Calculated properties

1. scission of the Si-N bond of Si(NHSiH₃)₂(OH)-NHSiH₃ (a Si3N4 model cluster) by OH⁻ in aqueous solution, 3 additional explicit water molecules, 1 M etchant, associative mechanism: DLPNO-CCSD(T)/CBS//B3LYP-D4 plus ωB97M-V/SMD solvation (remark: this method missed its lab check; in ωB97M-V/SMD it lies below a neighboring minimum, so is no barrier from that side) ΔG(TS3, Si–N cleavage) vs. separated reactants at 25 °C 50.7 kJ mol⁻¹
2. CH overlayer on RhAl(110) with both Al and Rh exposed, lateral cell area: 1.01 nm²: r2SCAN+rVV10//rev-vdW-DF2 (remark: not checked against measurements) average formation energy per adsorbate at a coverage of 1.0 nm⁻², relative to gas-phase CH₄ and H₂ 1.83 eV, average formation energy per adsorbate at a coverage of 4.0 nm⁻², relative to gas-phase CH₄ and H₂ 1.89 eV, average formation energy per adsorbate at a coverage of 5.9 nm⁻², relative to gas-phase CH₄ and H₂ 2.11 eV, average formation energy per adsorbate at a coverage of 7.9 nm⁻², relative to gas-phase CH₄ and H₂ 2.19 eV, average formation energy per adsorbate at a coverage of 9.9 nm⁻², relative to gas-phase CH₄ and H₂ 2.25 eV